Computed values

formula & symmetry & case & theory & remark & result \\
\hline
ScIrF6 & R-3 & holes & HSE06 + spin-orbit coupling & The holes are so heavy that they may hop rather than move in bands, which the calculation assumes & Seebeck coefficient at 600 K (doping 1e+18 per cm³) 821 μV/K; Seebeck coefficient at 600 K (doping 1e+19 per cm³) 622 μV/K; Seebeck coefficient at 600 K (doping 1e+20 per cm³) 424 μV/K; Seebeck coefficient at 600 K (doping 1e+21 per cm³) 226 μV/K \\
NaCaBe2(BO3)2F & Cc, No. 9 & - & r2SCAN & - & spontaneous polarisation 1.5 μC/cm²; switching barrier upper bound 5.8 meV/atom; polar well depth upper bound 5.8 meV/atom; ideal switching field upper bound 106 MV/cm; non-polar reference's energy above the crystal 5.8 meV/atom \\
LaGa6 & P4/nbm, No. 125 & - & r2SCAN & - & bulk modulus 67 GPa \\
PbSnTe2 & P4/mmm, No. 123 & - & HSE06 + spin-orbit coupling & - & undoped Seebeck coefficient (a, 300 K) 11 μV/K; undoped Seebeck coefficient (a, 600 K) 4 μV/K; undoped Seebeck coefficient (a, 900 K) 21 μV/K; undoped Seebeck coefficient (c, 300 K) -11 μV/K; undoped Seebeck coefficient (c, 600 K) 7 μV/K; undoped Seebeck coefficient (c, 900 K) 28 μV/K \\
LiCl·H2O & Cmcm, No. 63 & - & r2SCAN & - & highest phonon frequency 3569 cm-1; highest longitudinal phonon frequency at gamma 3569 cm-1; mean phonon frequency 828 cm-1; Debye temperature of the mean phonon frequency 1589 K; widest phonon gap 1775 cm-1; zero point energy 154.0 meV/atom \\
Na2TeBr6 & R-3, No. 148 & T/K = 300 & r²SCAN+rVV10 & - & frequency below which heat is carried in 100 nm grains (50%) 31 cm-1; frequency below which heat is carried in 100 nm grains (90%) 82 cm-1 \\
CdI2-type NiTe2 & - & - & r2SCAN & - & resistivity at 300 K (a) 25 μΩ cm; resistivity at 300 K (c) 27 μΩ cm \\
LaFeGe3 & I4mm, No. 107 & - & r2SCAN & - & compliances at 0 K (S11 + S12) 6.35 1/TPa; compliances at 0 K (S13) -2.20 1/TPa; compliances at 0 K (S33) 8.44 1/TPa \\